Calculated properties

HISS predicts that the O interstitial at SiO2/4H-SiC interfaces on the two polar faces (7.2 Å into the 4H-SiC from interface 1, the Si face, (0001), of 4H-SiC against SiO2, bonded to 1 C + 2 Si at charge +2, bonded to 4 Si at charge -2) (remark: one site in one model; one charge is only metastable; the same calculation in HSE06 missed its lab check) has a transition level above valence band of 4H-SiC (0/-1) of 4.65 eV. TASK predicts that interstitial C near the interface of Al2O3 on 4H-SiC(0001) (1.0 Å into the amorphous Al2O3 from interface 1, the Si face, (0001), of 4H-SiC against Al2O3, bonded to 1 O + 1 Si at charge +2, bonded to 1 Al + 1 H + 1 O + 1 Si at charge -2) (remark: one site in one model; includes a wider rearrangement of the stack; the same calculation in HSE06 missed its lab check) has a transition level above valence band of 4H-SiC (+2/+1) of 0.73 eV and a transition level above valence band of 4H-SiC (+1/0) of 1.74 eV.